crystal, space group, system, functional, remark, E_form [eV]
KAgF4, I4/mcm, "neutral Ag interstitial, 24-atom cell, from the pure elements", r²SCAN, -, -0.01
KLiCu2Cl4, "I222, orthorhombic", "neutral V_Cl, 32-atom cell, from the pure elements", MS1, doubtful: it includes the strain energy of another functional's geometry, 3.99
Cd3SnS4, "P4/mmm, tetragonal", "neutral Sn_Cd (site 2 of 2), 32-atom cell, from the pure elements", LDA, doubtful: it includes the strain energy of another functional's geometry, 0.18
ordered Sn0.0625Ge0.875Si0.0625, "R3m, rhombohedral", "neutral Cu_i, 48-atom cell, from the pure elements", optPBE-vdW, doubtful: it includes the strain energy of another functional's geometry, 1.85
Sn4GeSi3, R3m, "neutral Si vacancy (next to 3 Si and 1 Sn), 32-atom cell, from the pure elements", MS1, doubtful: it includes the strain energy of another functional's geometry, -0.95
CaMg5Se6, "C2/m, monoclinic", "neutral V_Mg (site 2 of 3), 36-atom cell, from the pure elements", LDA, doubtful: it includes the strain energy of another functional's geometry, 4.57
Zn4S2SeTe, P-4m2, "neutral Se vacancy, 32-atom cell, from the pure elements", PBEsol, -, 3.60
Au3Al2, "R-3m, rhombohedral", "neutral Au_i, 35-atom cell, Au-rich", MACE-MPA-0 (machine-learned potential), -, 0.66
AgS2, "P2/c, monoclinic", "neutral V_S (site 1 of 2), 24-atom cell, Ag-rich", HSE06, doubtful: it includes the strain energy of another functional's geometry, 1.18
Cd2SnGeAs4, I-4, "neutral Cd vacancy (site 2 of 2), 32-atom cell, from the pure elements", PET-OMat-S (machine-learned potential), -, 1.67
TiMo2Pt, "P4_2/mmc, tetragonal", "neutral V_Ti, 32-atom cell, from the pure elements", PET-MAD-S 1.6 (machine-learned potential), -, 2.88
Mg2Pt5Au, "Pbam, orthorhombic", "neutral V_Au, 32-atom cell, from the pure elements", r²SCAN, -, 1.34
Ta4MoS3Se7, "R3m, rhombohedral", "neutral V_Se (site 6 of 7), 45-atom cell, from the pure elements", HSE06+D3(BJ), doubtful: it includes the strain energy of another functional's geometry, 3.15
Fe2Co2PtNi, "P3m1, trigonal", "neutral Pt_Ni, 36-atom cell, from the pure elements", r²SCAN, -, -0.05
Pd3AgCu2, "P4/mmm, tetragonal", "neutral H_i, 24-atom cell, from the pure elements", PBEsol, -, -0.29
Ca2MgPt4Ge3, "C222, orthorhombic", "neutral V_Ca, 30-atom cell, from the pure elements", r²SCAN, -, 3.25
HfRhAs, Pnma, "neutral B interstitial, 24-atom cell, from the pure elements", AM05, doubtful: it includes the strain energy of another functional's geometry, 2.41
In3AlN2P2, "P3m1, trigonal", "neutral Al_P (next to 4 In), 32-atom cell, from the pure elements", PBEsol, -, 1.66
Ba3As2P, "P-62m, hexagonal", "neutral P_As, 36-atom cell, from the pure elements", PBEsol, -, 0.10
Rh3CoAl4, P4/mmm, "neutral O interstitial, 32-atom cell, from the pure elements", HSE06, doubtful: it includes the strain energy of another functional's geometry, 1.17
ScCoP, "P31m, trigonal", "neutral V_P (next to 6 Co and 3 Sc), 27-atom cell, from the pure elements", SevenNet-l3i5 (machine-learned potential), -, 3.21
PdTeSe, "P2_1/m, monoclinic", "neutral Se_i, 48-atom cell, from the pure elements", optB88-vdW, doubtful: it includes the strain energy of another functional's geometry, 3.00
Ga5AlN6, C222, "neutral Ga vacancy (site 2 of 3), 24-atom cell, from the pure elements", PBEsol, -, 7.25
Hg2ZnSTe2, "Cm, monoclinic", "neutral V_Hg (site 1 of 4), 36-atom cell, from the pure elements", PET-MAD-S 1.6 (machine-learned potential), -, 0.86
Ba2NiP, "R3m, rhombohedral", "neutral V_Ba (site 2 of 2), 28-atom cell, from the pure elements", r²SCAN, -, 1.83
Mg12PtIn3, "P4/mmm, tetragonal", "neutral Pt_i, 32-atom cell, from the pure elements", HSE06, doubtful: it includes the strain energy of another functional's geometry, -0.81
Au2Ag5Al, Pbam, "neutral Ag-on-Al antisite, 32-atom cell, from the pure elements", PBEsol, doubtful, 0.61
Pt5Cu6, "P1, triclinic", "neutral Cu_Pt (site 4 of 5), 33-atom cell, Pt-rich", PBEsol, -, 0.25
HfCo2P2, "P-3m1, trigonal", "neutral V_Hf, 30-atom cell, from the pure elements", PET-OMat-S (machine-learned potential), -, 3.09
Cs2Sr2AsBi, "P4mm, tetragonal", "neutral As_i, 24-atom cell, from the pure elements", SevenNet-0 (machine-learned potential), doubtful: it relaxed to a cell whose proportions differ from the given one's by over 8%, -0.13
Pd3Bi2S2, I213, "neutral Pd interstitial, 28-atom cell, from the pure elements", PET-MAD-S 1.6 (machine-learned potential), -, 0.63
ordered TiSi0.5Ge1.5, "C222, orthorhombic", "neutral V_Ge (10-fold site), 36-atom cell, from the pure elements", PET-MAD-S 1.6 (machine-learned potential), -, 1.12